crystal & symmetry & system & method & remark & result \\
\hline
tetragonal Hf$_{2}$ZrC$_{3}$(110) surface & I4/mmm, no. 139 & 9.3 Å thin film & DFT (r2SCAN) & - & mean distance to the nearest neighbour 2.278 Å; distance between the film's outermost nuclei 7.000 Å; shortest distance between two atoms 2.227 Å \\
BaTiO3 & C2/m & (100) surface, 12.9 Å film & hybrid DFT (HSE06) & - & mean distance to the nearest neighbour 1.981 Å; distance between the film's outermost nuclei 10.80 Å; shortest distance between two atoms 1.758 Å \\
BaCaLa & P4/nmm & (100) surface, 7.8 Å film & DFT (r2SCAN) & - & mean distance to the nearest neighbour 3.755 Å; distance between the film's outermost nuclei 6.456 Å; shortest distance between two atoms 3.491 Å \\
monoclinic AgSbSe$_{3}$(100) surface & C2/m, no. 12 & 20.4 Å thin film & DFT (r2SCAN) & - & mean distance to the nearest neighbour 2.625 Å; distance between the film's outermost nuclei 18.86 Å; shortest distance between two atoms 2.306 Å \\
SnSSe & C2/c & sheet, 3 layers & HSE06+D3 & - & mean distance to the nearest neighbour 2.598 Å; height between the outermost atoms 15.72 Å; mean spacing of the layers 6.272 Å \\
Mg3Au2In & P4/mmm & (101) surface, 12.5 Å film & DFT (r2SCAN) & - & mean distance to the nearest neighbour 2.812 Å; distance between the film's outermost nuclei 11.03 Å; shortest distance between two atoms 2.680 Å \\
tetragonal Ti$_{5}$Mn$_{4}$Cu(110) surface & P4/mmm, no. 123 & 8.4 Å thin film & DFT (r2SCAN) & doubtful & mean distance to the nearest neighbour 2.591 Å; distance between the film's outermost nuclei 6.870 Å; shortest distance between two atoms 2.558 Å \\
hexagonal Mn$_{3}$Ni(10$\bar{1}$0) surface & P6$_{3}$/mmc, no. 194 & 4.3 Å thin film & DFT (r2SCAN) & - & mean distance to the nearest neighbour 2.324 Å; distance between the film's outermost nuclei 2.700 Å; shortest distance between two atoms 2.288 Å \\
trigonal La$_{3}$BiSe$_{2}$(10$\bar{1}$0) surface & P$\bar{3}$m1, no. 164 & 11.4 Å thin film & DFT (r2SCAN) & - & mean distance to the nearest neighbour 3.002 Å; distance between the film's outermost nuclei 9.908 Å; shortest distance between two atoms 2.894 Å \\
tetragonal MgTiNi(100) surface & P4/nmm, no. 129 & 7.5 Å thin film & DFT (r2SCAN) & - & mean distance to the nearest neighbour 2.540 Å; distance between the film's outermost nuclei 6.168 Å; shortest distance between two atoms 2.411 Å \\
trigonal Ta$_{5}$Mo(10$\bar{1}$0) surface & P$\bar{3}$m1, no. 164 & 8.0 Å thin film & DFT (r2SCAN) & - & mean distance to the nearest neighbour 2.710 Å; distance between the film's outermost nuclei 6.489 Å; shortest distance between two atoms 2.624 Å \\
trigonal CaIn$_{2}$Ge$_{2}$(11$\bar{2}$0) surface & P$\bar{3}$m1, no. 164 & 4.4 Å thin film & DFT (r2SCAN) & - & mean distance to the nearest neighbour 2.794 Å; distance between the film's outermost nuclei 2.703 Å; shortest distance between two atoms 2.736 Å \\
Fe2Co & I4/mmm & (110) surface, 7.9 Å film & DFT (r2SCAN) & - & mean distance to the nearest neighbour 2.401 Å; distance between the film's outermost nuclei 5.994 Å; shortest distance between two atoms 2.374 Å \\
tetragonal CaCu$_{2}$Zn$_{2}$(100) surface & I4/mmm, no. 139 & 6.2 Å thin film & DFT (r2SCAN) & - & mean distance to the nearest neighbour 2.518 Å; distance between the film's outermost nuclei 4.250 Å; shortest distance between two atoms 2.294 Å \\
RhAsS & P213 & (001) surface, 8.6 Å film & hybrid DFT (HSE06) & - & mean distance to the nearest neighbour 2.291 Å; distance between the film's outermost nuclei 7.042 Å; shortest distance between two atoms 2.229 Å \\
LiVSi$_{2}$O$_{6}$ clinopyroxene(001) surface & C2/c, no. 15 & 9.9 Å thin film & hybrid DFT (HSE06) & - & mean distance to the nearest neighbour 1.664 Å; distance between the film's outermost nuclei 9.145 Å; shortest distance between two atoms 1.561 Å \\
rhombohedral V$_{2}$ZnN(11$\bar{2}$0) surface & R$\bar{3}$m, no. 166 & 8.6 Å thin film & DFT (r2SCAN) & - & mean distance to the nearest neighbour 2.100 Å; distance between the film's outermost nuclei 7.517 Å; shortest distance between two atoms 1.858 Å \\
rhombohedral KLaS$_{2}$(11$\bar{2}$0) surface & R$\bar{3}$m, no. 166 & 8.5 Å thin film & hybrid DFT (HSE06) & - & mean distance to the nearest neighbour 2.858 Å; distance between the film's outermost nuclei 6.374 Å; shortest distance between two atoms 2.723 Å \\
tetragonal SrRuGe$_{3}$(100) surface & I4mm, no. 107 & 11.1 Å thin film & DFT (r2SCAN) & - & mean distance to the nearest neighbour 2.586 Å; distance between the film's outermost nuclei 9.081 Å; shortest distance between two atoms 2.380 Å \\
rhombohedral SrCa$_{2}$MgAu$_{4}$(10$\bar{1}$0) surface & R$\bar{3}$m, no. 166 & 5.7 Å thin film & DFT (r2SCAN) & - & mean distance to the nearest neighbour 2.890 Å; distance between the film's outermost nuclei 5.599 Å; shortest distance between two atoms 2.687 Å \\
monoclinic AgCuAl(010) surface & P2$_{1}$/m, no. 11 & 4.4 Å thin film & DFT (r2SCAN) & - & mean distance to the nearest neighbour 2.613 Å; distance between the film's outermost nuclei 2.539 Å; shortest distance between two atoms 2.525 Å \\
tetragonal Ni$_{4}$AgAl$_{5}$(101) surface & P4/mmm, no. 123 & 11.3 Å thin film & DFT (r2SCAN) & - & mean distance to the nearest neighbour 2.456 Å; distance between the film's outermost nuclei 10.37 Å; shortest distance between two atoms 2.353 Å \\
hexagonal Sc$_{3}$Ga$_{4}$Ge$_{2}$(10$\bar{1}$0) surface & P$\bar{6}$2m, no. 189 & 17.8 Å thin film & DFT (r2SCAN) & - & mean distance to the nearest neighbour 2.627 Å; distance between the film's outermost nuclei 16.35 Å; shortest distance between two atoms 2.564 Å \\
orthorhombic Ca$_{2}$Cu$_{3}$O$_{5}$(100) surface & Cmmm, no. 65 & 7.7 Å thin film & DFT (r2SCAN) & - & mean distance to the nearest neighbour 1.968 Å; distance between the film's outermost nuclei 5.967 Å; shortest distance between two atoms 1.854 Å \\
CaLa$_{2}$Pd & - & film with its surfaces parallel to the (100) planes, ca. 11 Å thick, in the ordered crystal's own setting, outermost Ca sites occupied by Mg & DFT-PBEsol & - & mean distance to the nearest neighbour 2.883 Å; height between the outermost atoms 10.03 Å; distance from a replaced site to the nearest atom of the rest of the film 3.117 Å \\
orthorhombic Cs$_{2}$PdS$_{2}$(100) surface & Cmc2$_{1}$, no. 36 & 3.7 Å thin film & DFT (r2SCAN) & - & mean distance to the nearest neighbour 2.673 Å; distance between the film's outermost nuclei 2.817 Å; shortest distance between two atoms 2.169 Å \\
Zr3C & R-3m & (11-20) surface, 6.5 Å film & DFT (r2SCAN) & - & mean distance to the nearest neighbour 2.378 Å; distance between the film's outermost nuclei 4.867 Å; shortest distance between two atoms 2.116 Å \\
orthorhombic Co$_{2}$Pd$_{2}$Ni$_{3}$(100) surface & Imm2, no. 44 & 3.9 Å thin film & DFT (r2SCAN) & - & mean distance to the nearest neighbour 2.398 Å; distance between the film's outermost nuclei 2.732 Å; shortest distance between two atoms 2.272 Å \\
Rh$_{2}$O$_{3}$(II) & - & (100) slab, 3.6 Å thin film & hybrid DFT (HSE06) & - & mean distance to the nearest neighbour 1.952 Å; distance between the film's outermost nuclei 2.094 Å; shortest distance between two atoms 1.938 Å \\
orthorhombic PtPd$_{5}$Cu$_{6}$(010) surface & Cmmm, no. 65 & 18.9 Å thin film & DFT (r2SCAN) & - & mean distance to the nearest neighbour 2.571 Å; distance between the film's outermost nuclei 16.85 Å; shortest distance between two atoms 2.559 Å \\
orthorhombic U$_{2}$CrN$_{3}$(010) surface & Immm, no. 71 & 3.7 Å thin film & DFT-PBEsol & - & mean distance to the nearest neighbour 2.115 Å; distance between the film's outermost nuclei 2.374 Å; shortest distance between two atoms 2.054 Å \\
PdAu2Sn6 & - & (100) film, about 10 Å thick (on the ordered crystal's own axes), with Pb for the outermost Sn & DFT-PBEsol & - & mean distance to the nearest neighbour 2.750 Å; height between the outermost atoms 9.718 Å; distance from a replaced site to the nearest atom of the rest of the film 2.848 Å \\